Calculated properties

Task: estimate the transition-state theory on r2SCAN+rVV10 result for the reaction Si2H6(g) + H* → SiH3* + SiH4(g) (exchange with a surface group; the molecule's Si atom gives one of its own H atoms to the leaving group, and takes the surface's) at a surface Si atom on H-covered Si(001)-2×1, strained by +3.0% in its plane (2.51 nm² cell) (remark: not checked against measurements).
Answer: base-10 logarithm of the per-site rate (s⁻¹, per free site) of barrier crossing from the gas at 1 Torr and 400 °C -9.2, base-10 logarithm of the per-site rate (s⁻¹, per free site) of barrier crossing from the gas at 1 Torr and 600 °C -6.4, base-10 logarithm of the per-site rate (s⁻¹, per free site) of barrier crossing from the gas at 1 Torr and 800 °C -4.6, base-10 logarithm of the per-site rate (s⁻¹, per free site) of barrier crossing from the gas at 1 Torr and 1000 °C -3.4, log k (base 10, s⁻¹) referenced to the adsorbed state, T = 400 °C -1.2 and log k (base 10, s⁻¹) referenced to the adsorbed state, T = 600 °C 2.1